As$_{4}$O$_{7}$ in P$\bar{1}$
functional: GGA-PBEsol
static dielectric constant: 23.8

LaLuNb$_{2}$O$_{8}$ in Cm, biaxially strained by -1% in the (001) plane
functional: GGA-PBEsol
static dielectric constant: 40.9

Ag$_{2}$SeI$_{4}$ in I4/m
functional: GGA-PBEsol
static dielectric constant: 12.8

cubic Cs₂NaRhF₆ in Fm3̄m, no. 225, +4.5% equibiaxial strain in (001)
functional: r2SCAN meta-GGA
static dielectric constant: 10.5

Ra$_{2}$ZrSnO$_{6}$ in Fm$\bar{3}$m, biaxially strained by +2% in the (001) plane
functional: r2SCAN meta-GGA
static dielectric constant: 27.0

BeZn$_{3}$Se$_{2}$Te$_{2}$ in Pmm2, at 4.5 gigapascals
functional: r2SCAN meta-GGA
static dielectric constant: 9.1

NaLiCuPS$_{4}$ in I$\bar{4}$, biaxially strained by -1.6% in the (001) plane
functional: r2SCAN meta-GGA
static dielectric constant: 7.8

Ba2SnTe3 in C2/m
functional: GGA-PBEsol
static dielectric constant: 27.3